{"formula": "Ba2TeSe", "sg": "#123", "case": "3/3 SL", "xc": "DFT-LDA", "hole effective mass (harmonic mean over directions) [m_e]": 0.396}
{"formula": "TmFe2Si2", "sg": "#139", "xc": "DFT (PBE)", "theoretical E_gap [eV]": 0.00}